- W(110) slab, initially bare, with O surface coverage of 28.3 atoms per square nanometre, removal of one surface atom as WO3(g), simulation cell with a 0.85 nm² cross-section parallel to the surface: RPBE//r2SCAN+rVV10 (remark: not checked against measurements; a rebuilt layer, which a real surface needn't reach; an upper bound) removal energy (at the easiest site found, with any ligands taken from the surface) 4.50 eV
- Mo(100) slab, initially bare, with F surface coverage of 5.1 atoms per square nanometre, removal of one surface atom as MoF4(g), simulation cell with a 0.79 nm² cross-section parallel to the surface: rev-vdW-DF2//r2SCAN+rVV10 (remark: not checked against measurements; an upper bound; r2SCAN+rVV10's magnetism here may be an artefact) removal energy (at the easiest site found, with any ligands taken from the surface) 7.25 eV
- Ir(100) slab, initially bare, with H surface coverage of 0.9 atoms per square nanometre, removal of one surface atom as Ir(g), simulation cell with a 1.18 nm² cross-section parallel to the surface: rev-vdW-DF2//r2SCAN+rVV10 (remark: not checked against measurements; an upper bound) removal energy (at the easiest site found, with any ligands taken from the surface) 8.52 eV
- β-Si3N4(0001) precovered with 6.0 F nm⁻² and 6.0 NH nm⁻², with a further 1.3 HF nm⁻² adsorbed, removal of one surface atom as SiF4(g), simulation cell with a 1.50 nm² cross-section parallel to the surface: RPBE//r2SCAN+rVV10 (remark: not checked against measurements; a rebuilt layer, which a real surface needn't reach; an upper bound) removal energy (at the easiest site found, with any ligands taken from the surface) 3.11 eV